Formula & Space group & Functional & Result \\
\hline
AcH$_{2}$At & P$\bar{3}$m1, No. 164 & r2SCAN+rVV10 & field gradient Vzz (Ac) 9.99 ×10²¹ V/m²; field gradient's asymmetry (Ac) 0.00; field gradient Vzz (At) 19.8 ×10²¹ V/m²; field gradient's asymmetry (At) 0.00 \\
Ru$_{2}$O$_{2}$F$_{3}$ & C2/c, No. 15 & r²SCAN & field gradient Vzz (Ru) -14.0 ×10²¹ V/m²; field gradient's asymmetry (Ru) 0.25; quadrupole coupling size (Ru) 156 MHz; highest NQR line (Ru) 46.1 MHz; field gradient Vzz (O) -11.8 ×10²¹ V/m²; field gradient's asymmetry (O) 0.13 \\
Ba5Rh2Ag & I4/mcm & r²SCAN & field gradient Vzz (Rh) -4.30 ×10²¹ V/m²; field gradient's asymmetry (Rh) 0.46; field gradient Vzz (Ag) -3.13 ×10²¹ V/m²; field gradient's asymmetry (Ag) 0.00 \\
Ti$_{2}$Ni$_{2}$Pd & P4/mbm, No. 127 & r²SCAN & field gradient Vzz (Ti) -1.91 ×10²¹ V/m²; field gradient's asymmetry (Ti) 0.39; quadrupole coupling size (Ti) 11.4 MHz; highest NQR line (Ti) 2.40 MHz; field gradient Vzz (Ni) 7.04 ×10²¹ V/m²; field gradient's asymmetry (Ni) 0.14 \\
LaYC & C2/m, No. 12 & r2SCAN+rVV10 & field gradient Vzz (C) 0.60 ×10²¹ V/m²; field gradient's asymmetry (C) 0.25 \\
HfTa$_{2}$Si$_{2}$ & P4/mbm, No. 127 & r²SCAN & field gradient Vzz (Hf) -8.80 ×10²¹ V/m²; field gradient's asymmetry (Hf) 0.00; quadrupole coupling size (Hf) 717 MHz; highest NQR line (Hf) 154 MHz; field gradient Vzz (Ta) 4.84 ×10²¹ V/m²; field gradient's asymmetry (Ta) 0.93 \\
Tl2SrInCl5 & Cmc21 & r2SCAN+rVV10 & field gradient Vzz (Sr) 2.89 ×10²¹ V/m²; field gradient's asymmetry (Sr) 0.39; quadrupole coupling size (Sr) 21.3 MHz; highest NQR line (Sr) 3.51 MHz; field gradient Vzz (In) -4.91 ×10²¹ V/m²; field gradient's asymmetry (In) 0.80 \\
Cu$_{3}$(AsO$_{4}$)$_{2}$ & P$\bar{1}$, No. 2 & r²SCAN & field gradient Vzz (As) -7.02 ×10²¹ V/m²; field gradient's asymmetry (As) 0.64; quadrupole coupling size (As) 52.8 MHz; highest NQR line (As) 28.2 MHz \\
Sr$_{3}$In$_{2}$Sn$_{9}$ & Immm, No. 71 & r²SCAN & field gradient Vzz (In) 6.73 ×10²¹ V/m²; field gradient's asymmetry (In) 0.62; quadrupole coupling size (In) 126 MHz; highest NQR line (In) 20.3 MHz \\
Cs3RbMn2I8 & P-3m1 & r2SCAN+U+rVV10 & field gradient Vzz (Rb) -2.07 ×10²¹ V/m²; field gradient's asymmetry (Rb) 0.00; quadrupole coupling size (Rb) 6.67 MHz; highest NQR line (Rb) 3.33 MHz; field gradient Vzz (Mn) -2.84 ×10²¹ V/m²; field gradient's asymmetry (Mn) 0.00 \\
K$_{5}$H$_{4}$Br & R$\bar{3}$m, No. 166 & r2SCAN+rVV10 & field gradient Vzz (Br) 6.19 ×10²¹ V/m²; field gradient's asymmetry (Br) 0.00; quadrupole coupling size (Br) 46.2 MHz; highest NQR line (Br) 23.1 MHz \\
FeCuZn4 & Cmmm & r²SCAN & field gradient Vzz (Fe) 2.51 ×10²¹ V/m²; field gradient's asymmetry (Fe) 0.30; field gradient Vzz (Cu) 2.67 ×10²¹ V/m²; field gradient's asymmetry (Cu) 0.27; quadrupole coupling size (Cu) 14.2 MHz; highest NQR line (Cu) 7.18 MHz \\
KTlTeCl6 & P-31c & r2SCAN+rVV10 & field gradient Vzz (K) 1.14 ×10²¹ V/m²; field gradient's asymmetry (K) 0.00; quadrupole coupling size (K) 1.66 MHz; highest NQR line (K) 0.832 MHz; field gradient Vzz (Tl) 4.86 ×10²¹ V/m²; field gradient's asymmetry (Tl) 0.00 \\
SrNiZnGe2 & I-4m2 & r²SCAN & field gradient Vzz (Ge) 7.84 ×10²¹ V/m²; field gradient's asymmetry (Ge) 0.31; quadrupole coupling size (Ge) 37.2 MHz; highest NQR line (Ge) 6.15 MHz \\
K$_{2}$SrNpSe$_{4}$ & P2/m, No. 10 & r2SCAN+rVV10 & field gradient Vzz (Sr) 2.75 ×10²¹ V/m²; field gradient's asymmetry (Sr) 0.69; quadrupole coupling size (Sr) 20.3 MHz; highest NQR line (Sr) 3.25 MHz \\
Sc3CuS & Cmcm & r²SCAN & field gradient Vzz (Cu) -4.61 ×10²¹ V/m²; field gradient's asymmetry (Cu) 0.42; quadrupole coupling size (Cu) 24.5 MHz; highest NQR line (Cu) 12.6 MHz; field gradient Vzz (S) -0.48 ×10²¹ V/m²; field gradient's asymmetry (S) 0.01 \\